When La2TiTaO3N3 (space group Pc) is calculated with r2SCAN, the volume is 12.8 Å³/atom.

We ran r²SCAN+rVV10 on Bi2Ti2O7 (space group I-42d) and found that its formation energy is -2.47 eV/atom.

When the Ag-Zn compound AgZn3 (space group Pmmn) is calculated with r²SCAN, from the Fermi surface, the mean plasma frequency is 8.20 eV.

When the cadmium zinc bismuth antimonide CdZn3BiSb7 (space group P21) is calculated with HSE06, the theoretical least direct gap is 1.04 eV.

When the vanadium rhodium boride VRhB3 (space group Cmcm) is calculated with a learned potential, on a structure that the potential relaxed and DFT didn't, the volume by a learned potential, on a structure that it relaxed and DFT didn't is 8.57 Å³ per atom, the formation energy by a learned potential, on a structure that it relaxed and DFT didn't is -0.550 eV per atom and the energy above rivals by a learned potential, on a structure that it relaxed and DFT didn't is 39 meV per atom.

We ran r2SCAN on IrRu3Sb9Te3 (13-41) (space group R3) (remark: may be polar) and found that its surface energy is 0.99 J/m2.

We ran r2SCAN on Sc3Cu2AgTeSe5 (space group P31m) and found that its magnetic moment is 0.00 μB/atom.

When the scandium mercury oxide Sc3HgO (space group Pm-3m) is calculated with r2SCAN, the formation energy is -1.63 eV/atom.

We ran isotropic Eliashberg theory in r²SCAN on molybdenum diboride (MoB2) (space group R-3m) (spin-orbit: if heavy) and found that its superconducting temperature by isotropic Eliashberg theory in r2SCAN, with any correction for spin-orbit coupling is 0.0 K.

We ran Boltzmann equation in PET-MAD, on a structure that the potential relaxed and DFT didn't on Ga2ZnGeN4 (space group Pmn21) (temperature: 300) and found that its share of the lattice thermal conductivity that is tunnelling between modes at 300 K by the Boltzmann equation in a learned potential is 0.24 %, its share of the heat-carrying phonons' scattering that is by four-phonon collisions at 300 K by the Boltzmann equation in a learned potential is 3.9 %, its free path beyond which half of the heat is carried at 300 K by the Boltzmann equation in a learned potential is 554.8 nm, its lattice thermal conductivity along a at 300 K by the Boltzmann equation in a learned potential is 91.47 W/(m K), its lattice thermal conductivity along b at 300 K by the Boltzmann equation in a learned potential is 96.78 W/(m K) and its lattice thermal conductivity along c at 300 K by the Boltzmann equation in a learned potential is 97.76 W/(m K).

When Zn4Cu3K4Ge3As13 (space group R3) is calculated with r2SCAN, the formation energy is -0.27 eV/atom.

We ran r²SCAN+rVV10 on Mg11ZnN2O20H14F8 (space group P1) and found that its formation energy is -2.10 eV/atom.

When ScSbO4 (001) (space group P21/c) is calculated with r2SCAN, the surface energy is 1.38 J/m2.

When Cd4SbP3 (space group P21) is calculated with r²SCAN+rVV10, the density is 5.98 g/cm³, the energy above competing phases is 43 meV/atom and the cohesive energy is 2.43 eV/atom.

When Pt4Cu2SiB2S10 (space group Pmna) is calculated with r2SCAN, the formation energy is -0.51 eV/atom.

We ran TASK on Ag2Cs5PO4 (space group P-42m) and found that its theoretical excess of the least direct gap over the band gap in TASK is 0.00 eV.